Simulation summary

| formula | case | method | remark | result |
|---|---|---|---|---|
| cyclic surface species cyclo[CH2CH2CH2CHCH2CH2CHCH] on the mixed aluminum/iridium-terminated IrAl(110) face | - | rev-vdW-DF2 | - | net charge of the adsorbed species by Bader analysis -0.42 e; adsorption-induced work function change at a coverage of one adsorbate per 1.02 nm² -0.97 eV; top harmonic vibrational frequency of the adsorbed species 2947 1/cm |
| amorphous InGaZnO4 of low density (5.24 g/cm³) | H atom (neighbours Ga at 1.59 Å (which has 3 O), Zn at 1.91 Å (3 O); nearest O at 2.64 and 2.73 Å) at an O vacancy holding one H (charge -1; as H on metal; the missing O was bonded to 2 In, 1 Ga and 1 Zn; nearest metals Zn at 1.8 Å, Ga at 1.9 Å, In at 2.0 Å, In at 2.6 Å and In at 3.8 Å) | r²SCAN | such values missed their lab check, which had only other elements; a learned potential made the glass; it may ionize in a larger cell; metals trap two of the electrons, and in HSE06 such forms are almost never as stable as charge +1 | ²H quadrupole coupling constant C_Q 0.082 MHz; quadrupole asymmetry parameter η 0.04 |